DFT results

## Os adatom on Ru(10-10)
transition-state theory on PBEsol results
remark: the same calculation in r2SCAN+rVV10 missed its lab check on barriers; functionals disagree on its spin
rate per path of hopping in the easiest direction (25 °C): 150 s⁻¹
rate per path of hopping in the easiest direction (100 °C): 18000 s⁻¹
rate per path of hopping in the easiest direction (250 °C): 4e+06 s⁻¹
rate per path of hopping in the easiest direction (400 °C): 8.1e+07 s⁻¹

## a single W adatom on Mo(110) with Ga in a quarter of its top layer
transition-state theory on r2SCAN+rVV10 results
remark: not checked against measurements; the added element's arrangement is assumed
rate per path of hopping in the easiest direction (25 °C): 2.8e-14 s⁻¹
rate per path of hopping in the easiest direction (100 °C): 4.2e-09 s⁻¹
rate per path of hopping in the easiest direction (250 °C): 0.0033 s⁻¹
rate per path of hopping in the easiest direction (400 °C): 6.1 s⁻¹

## a single Mn adatom on W(110) under 1.5% of biaxial tension
transition-state theory on RPBE with r2SCAN+rVV10's prefactor results
remark: not checked against measurements
rate per path of hopping in the easiest direction (25 °C): 4.7e+06 s⁻¹
rate per path of hopping in the easiest direction (100 °C): 6.6e+07 s⁻¹
rate per path of hopping in the easiest direction (250 °C): 1.3e+09 s⁻¹
rate per path of hopping in the easiest direction (400 °C): 7.2e+09 s⁻¹

## isolated Ir_ad on Al(111) (biaxial tension, ε = 3%)
transition-state theory on r2SCAN+rVV10 results
remark: not checked against measurements; the adatom is metastable, as it's lower once it enters or rearranges the surface; it's partly embedded in the top layer; the prefactor is assumed, and may be tenfold off
rate per path of hopping in the easiest direction (25 °C): 2500 s⁻¹
rate per path of hopping in the easiest direction (100 °C): 240000 s⁻¹
rate per path of hopping in the easiest direction (250 °C): 4.8e+07 s⁻¹
rate per path of hopping in the easiest direction (400 °C): 9.6e+08 s⁻¹

## isolated Cu_ad on Ag(111) (biaxial tension, ε = 3%)
transition-state theory on r2SCAN+rVV10 results
remark: not checked against measurements; only a scale, as the barrier is under 3 kT
rate per path of hopping in the easiest direction (100 °C): 1.8e+11 s⁻¹
rate per path of hopping in the easiest direction (250 °C): 3.6e+11 s⁻¹
rate per path of hopping in the easiest direction (400 °C): 5.4e+11 s⁻¹

## Mn adatom on Rh(111)
transition-state theory on PBEsol results
remark: the same calculation in r2SCAN+rVV10 missed its lab check on barriers
rate per path of hopping in the easiest direction (25 °C): 9.4e+09 s⁻¹
rate per path of hopping in the easiest direction (100 °C): 2.8e+10 s⁻¹
rate per path of hopping in the easiest direction (250 °C): 9.8e+10 s⁻¹

## a single V adatom on Cu(110)
transition-state theory on r2SCAN+rVV10 results
remark: this method missed its lab check on barriers; the adatom is metastable, as it's lower once it enters or rearranges the surface
rate per path of hopping in the easiest direction (25 °C): 4.5e+09 s⁻¹
rate per path of hopping in the easiest direction (100 °C): 1.6e+10 s⁻¹
rate per path of hopping in the easiest direction (250 °C): 6.6e+10 s⁻¹